First-principles data

vdW-DF2 run on Zn3S2Se (P3m1), 4 GPa finished: volume = 21.9 Å³/atom